First-principles data

compound  space group  case  experimental value  method  remark  result
ordered SnS1.5Te0.5  C2  P = 0.5 GPa  -  B3PW91  -  calculated E_gap 2.6 eV
cubic barium zirconate  -  +0.75% equibiaxial strain in (001)  -  CHGNet 0.3.0 (machine-learned potential)  -  strain energy per atom 1.762 meV atom⁻¹; half-trace of the in-plane stress tensor (compression negative) 2.379 GPa
Pb1 S4 Zn3  R3m  -  -  MACE-MPA-0 (machine-learned potential)  -  wavenumber of the lowest-lying optical phonon at the Brillouin zone centre (negative if imaginary) 13.74 1/cm
Nb1 O6 Sc1 Sr2  Pmm2  -  -  DFT-PBE  doubtful: it includes the strain energy of another functional's geometry  enthalpy of formation -3.0 eV/atom
K2 O4 Pb1 Pd1  I-4m2  cell parameters taken from Ag2PdPbO4  -  DFT-PBEsol  -  density of states within about 0.2 eV of the Fermi energy 0.287 states/eV per atom
Al1 B1 N2  P-6m2  -  -  rev-vdW-DF2  -  calculated E_gap 2.3 eV
Al1 In1 O3  R32  +1% equibiaxial strain in (0001)  -  MACE-MPA-0 (machine-learned potential)  -  strain energy per atom 2.689 meV atom⁻¹; half-trace of the in-plane stress tensor (compression negative) 3.925 GPa
cuprous oxide  Pn-3m  -1.2% equibiaxial strain in (001)  unstrained Cu2O (Pn-3m): hole mass 0.7 m_e  MS2  -  m_h* (harmonic average over directions) 0.375 mₑ; strain energy per atom 0.033 meV atom⁻¹; half-trace of the in-plane stress tensor (compression negative) 0.244 GPa